Calculated properties

Formula, Symmetry, Method, Largest principal refractive index at 450 nm
AlCNSi, "Pmn2_1, no. 31", "r²SCAN with the gap of HSE06, with independent particles", 2.41